Simulation summary

## MnWF₆ [R-3], +0.8% biaxial strain in the (0001) plane
PBE results
D(E) averaged from about 0.2 eV below to about 0.2 eV above E_F: 0.828 states/eV per atom
spin polarization near the Fermi level: -100 %
largest local magnetic moment (spin contribution): 4.518 μB

## RbAsF₆ [R-3], on the lattice of KAsF6
PBE results
mean distance to the closest neighbouring atom: 1.930 angstrom
⟨d⟩ from the Rb site to its 12 NNs: 3.017 angstrom

## TiNiZn₂ [P4/mmm]
SevenNet-0 (machine-learned potential) results
remark: doubtful: it relaxed to a cell whose proportions differ from the given one's by over 8%
elastic tensor component C44: 74.75 GPa
Poisson's ratio ν_H in the Hill approximation: 0.391
longitudinal wave speed c_L in a polycrystal: 5.018 km/s
polycrystalline shear wave velocity: 2.122 km/s
Debye temperature from elastic constants: 298.6 K

## CdSiN2 [R3m]
PBEsol results
remark: without LO-TO splitting
top zone-centre optical mode: 1063 1/cm